Computed values

PET-OMat-S (machine-learned potential) gives Co3Al2Ge (#65) a compression modulus of 166 GPa.
PBE0 predicts that YSc2InN4 (#99) (under biaxial strain of +0.75% in the (001) plane) has a computed bandgap energy of 2.19 eV.
r²SCAN predicts that CaPbHf2O6 (Imm2) has a mh* (harmonic average over directions) of 1.776 m_0.
HSE gives Ti4IrAu (P4/mmm) an atomic volume of 16.1 Å³ per atom.
r²SCAN predicts that SrCaO2 (P4/mmm) (remark: without LO-TO splitting) has a highest Γ-point phonon frequency of 387 1/cm.
r²SCAN gives WRh (P4/mmm) a compression modulus of 317 GPa.
PET-OMAD-S (machine-learned potential) gives V2Rh3 (#71) (at 12 GPa) a lowest Γ-point phonon frequency excluding acoustic modes (imaginary reported as negative) of 90.93 1/cm.
GGA-PBEsol predicts that BaSrAgGe (#160) has a c13 of 6.85 GPa, a c33 of 21.99 GPa, a c44 of 2.16 GPa, a ħω_p (directional average) of 2.076 eV, a Drude ħω_p (ab-plane component) of 2.422 eV and a c-axis Drude plasma frequency of 1.095 eV.